{"formula": "clean W(110)", "case": "reaction [C2H3O2]* + Hf(OtBu)4 → OtBu* + [C2H3O2]Hf(OtBu)3* (Hf(OtBu)4 = tetrakis(tert-butoxo)hafnium) at a full inhibitor layer of acetic acid (bound by AcOH → C2H3O2* + ½ H2; 7.4 per nm²), supercell area of 1.48 nm²", "xc": "r²SCAN+rVV10", "remark": "not checked against measurements; a surface atom is drawn up, over an unknown barrier; from a constrained structure, not a true saddle", "saddle-point energy relative to the isolated reactants [eV]": 7.71, "E_a from the adsorbed state [eV]": 8.46}
{"formula": "N at the [1-100](11-21) STGB in hcp Ru (tilt axis [1-100], boundary plane (11-21))", "case": "one solute per 0.84 nm² of boundary area", "xc": "RPBE", "remark": "only its sign in r2SCAN was checked against measurements", "Rice-Wang strengthening energy per solute atom (positive = strengthening, negative = embrittling), solute in its most stable site on either fracture surface [eV]": -2.18}
{"formula": "wurtzite GaN with Li on 2.08% of the cation sites and Hf on 4.17% of the cation sites", "case": "stress-free, one quasi-random Ga45Hf2LiN48 cell", "xc": "r²SCAN+rVV10", "average AIM (Bader) charge of Ga [e]": 1.66, "average AIM (Bader) charge of Hf [e]": 2.34, "average AIM (Bader) charge of Li [e]": 0.87, "average AIM (Bader) charge of N [e]": -1.68}
{"formula": "gas-phase dissociation IrCp(py)⁻ (rearranged) → Ir(py)⁻ (as loosely held pieces) + Cp", "case": "py: pyridine", "xc": "ωB97M-V//ωB97X-D3(BJ)", "remark": "not checked against measurements; a ground state's spin is unsure; the ion is at best metastable; a dipole-bound anion wouldn't show in this basis", "dissociation energy (T = 0 K) [eV]": 4.51}